Computed values

Crystal, System, Theory, Remark, Result
amorphous In-Zn oxide (In:Zn = 1:3), "O atom (bonded to 2 In and 2 Zn; 3.31 Å from the defect) at an O vacancy holding one H (charge -1; as H on metal; the missing O was bonded to 3 In and 1 Zn; nearest metals Zn at 1.8 Å, In at 1.9 Å, Zn at 2.0 Å, In at 2.8 Å and In at 3.7 Å)", HSE06 on r2SCAN geometries, "such values missed their lab check; a learned potential made the glass; it may ionize in a larger cell; metals trap two of the electrons, and in HSE06 such forms are almost never as stable as charge +1; includes a lasting rearrangement of the glass", quadrupole coupling C_Q of ¹⁷O 3.16 MHz
splitting of Ir(CH2CHCH2)(CO)2* into co-products Ir(CO)2* and CH2CHCH2* on the (100) face of iridium, -, r2SCAN+rVV10//rev-vdW-DF2, the same calculation in rev-vdW-DF2 missed its lab check, activation barrier from the adsorbed reactant 0.05 eV
"amorphous multicomponent oxide with In, Ga and Zn cations in a mole ratio of 10:1:1", "In atom (bonded to 6 O; 3.83 Å from the defect) at interstitial H (charge -1; as H on metal; nearest metals In at 1.7 Å, Zn at 2.2 Å, Ga at 3.0 Å, In at 3.1 Å and In at 3.5 Å)", LAK on r2SCAN geometries, "such values missed their lab check, which had only other elements; a learned potential made the glass; usually not the lowest form at this charge; includes a lasting rearrangement of the glass", quadrupole coupling C_Q of ¹¹⁵In 245 MHz
lone Ti atom adsorbed on Cu(100) with both in-plane lattice constants expanded by 3%, -, r2SCAN+rVV10, -, distance to the nearest Cu atom (at its lowest site) 2.51 Å; height above the clean surface's outermost atom (at its lowest site) 1.65 Å; Bader charge (at its lowest site) 0.97 e; magnitude of its Hirshfeld spin moment (at its lowest site) 1.80 μB